Computed values

r2SCAN+rVV10 run on scandium trialuminide (111) coating on Nb-terminated Nb2AlC(0001) finished: reversible work per unit area to separate the interface into two free surfaces = 3.91 J/m2, effective work of adhesion min(W_sep, 2γ_metal) = 3.00 J/m2, wetting angle = 0 degrees, interfacial distance = 2.41 Å